Crystal	Space group	Functional	Remark	Result
tetragonal ordered KNaS0.5Te0.5	P4mm	GGA-PBEsol	doubtful	directionally averaged hole effective mass (harmonic mean) 0.747 m₀
trigonal Mo2LaCsO8	P-3m1	BEEF-vdW	doubtful	directionally averaged hole effective mass (harmonic mean) 4.086 m₀
NaLiTe	P42/mmc	SCAN+rVV10	-	directionally averaged hole effective mass (harmonic mean) 0.624 m₀
tetragonal CdLi2GeSe4	I-42m	GGA-PBEsol	-	directionally averaged hole effective mass (harmonic mean) 0.592 m₀
rhombohedral LaRbSSe	R3m	EV93	-	directionally averaged hole effective mass (harmonic mean) 0.932 m₀
trigonal Ca2SrN2	P-3m1	GGA-PBEsol	-	directionally averaged hole effective mass (harmonic mean) 1.429 m₀; arithmetic mean of the Voigt and Reuss shear moduli 30.39 GPa; VRH-averaged elastic modulus E 79.51 GPa; elastic stiffness c11 127.1 GPa; elastic stiffness c12 53.70 GPa
orthorhombic TlRb2SbO4	Imm2	GGA-PBEsol	doubtful	directionally averaged hole effective mass (harmonic mean) 1.167 m₀
AlIn4P4Sb	P1	HISS	-	directionally averaged hole effective mass (harmonic mean) 0.218 m₀; arithmetic mean of the Voigt and Reuss shear moduli 38.81 GPa; VRH-averaged elastic modulus E 98.88 GPa; frequency of the highest optical mode at Γ in the computed cell 422.0 cm⁻¹; mixing energy relative to In5P4Sb and Al5P4Sb in the I-4 structure 2.499 meV/atom; Poisson's ratio (Voigt–Reuss–Hill average) 0.274
NaTaO2	P63/mmc	r²SCAN+D3(BJ)	-	directionally averaged hole effective mass (harmonic mean) 0.662 m₀
rhombohedral ordered Mg0.4Cd0.2Zn0.4Se	R3m	GGA-PBEsol	-	directionally averaged hole effective mass (harmonic mean) 0.393 m₀; arithmetic mean of the Voigt and Reuss shear moduli 18.15 GPa; VRH-averaged elastic modulus E 48.93 GPa; elastic stiffness c11 79.75 GPa; elastic stiffness c12 42.75 GPa
monoclinic NbLaSr2O6	C2/m	HSE06 hybrid DFT	-	directionally averaged hole effective mass (harmonic mean) 2.828 m₀; arithmetic mean of the Voigt and Reuss shear moduli 49.39 GPa; VRH-averaged elastic modulus E 131.9 GPa; frequency of the highest optical mode at Γ in the computed cell 773.9 cm⁻¹; Poisson's ratio (Voigt–Reuss–Hill average) 0.335; aggregate compressional wave velocity V_P 5.997 km/s
orthorhombic Hg3K3Rb3Te2Se	Imm2	PBEsol+D3	doubtful	directionally averaged hole effective mass (harmonic mean) 0.631 m₀
RbSc2F7	Cmmm	r2SCAN meta-GGA	doubtful	directionally averaged hole effective mass (harmonic mean) 4.572 m₀
monoclinic PtSn2S6	C2/m	rVV10	-	directionally averaged hole effective mass (harmonic mean) 0.471 m₀; arithmetic mean of the Voigt and Reuss shear moduli 24.49 GPa; VRH-averaged elastic modulus E 61.28 GPa; Poisson's ratio (Voigt–Reuss–Hill average) 0.251
monoclinic As2SSe2	C2/m	AK13	-	directionally averaged hole effective mass (harmonic mean) 0.638 m₀
trigonal Bi4SnSe7	P-3m1	r²SCAN+rVV10	-	directionally averaged hole effective mass (harmonic mean) 0.304 m₀
In3GaAl2N6	P3m1	r²SCAN+D3(BJ)-ATM	-	directionally averaged hole effective mass (harmonic mean) 0.503 m₀
AgLiHgSiS4	I-4	GGA-PBEsol	-	directionally averaged hole effective mass (harmonic mean) 1.314 m₀; arithmetic mean of the Voigt and Reuss shear moduli 18.60 GPa; VRH-averaged elastic modulus E 50.03 GPa; elastic stiffness c11 73.24 GPa; elastic stiffness c12 50.37 GPa
orthorhombic TiNa2Rb2Se4	C222	BEEF-vdW	-	directionally averaged hole effective mass (harmonic mean) 1.417 m₀; frequency of the highest optical mode at Γ in the computed cell 328.3 cm⁻¹
monoclinic ordered Zn0.5Cd0.5Al2O4	C2/m	r2SCAN meta-GGA	doubtful	directionally averaged hole effective mass (harmonic mean) 1.704 m₀
orthorhombic Al2SSe2	Imm2	r²SCAN+D4	-	directionally averaged hole effective mass (harmonic mean) 1.220 m₀
monoclinic ordered ZnSnAs0.5Sb1.5	C2	HSE06 hybrid DFT	-	directionally averaged hole effective mass (harmonic mean) 0.061 m₀
hexagonal RhAuO2	P63/mmc	GGA-PBEsol	-	directionally averaged hole effective mass (harmonic mean) 3.602 m₀; arithmetic mean of the Voigt and Reuss shear moduli 49.95 GPa; VRH-averaged elastic modulus E 137.9 GPa; elastic stiffness c11 250.8 GPa; elastic stiffness c12 127.4 GPa
rhombohedral BiNaS2	R3m	TASK	-	directionally averaged hole effective mass (harmonic mean) 0.996 m₀